At the CCSD(T)//ωB97X-D3(BJ) level, the unimolecular decomposition of TiF(NH₂)(g) to Ti(NH₂)(g) and F(g) (remark: not checked against measurements) shows a bond dissociation energy at 0 K of 6.64 eV.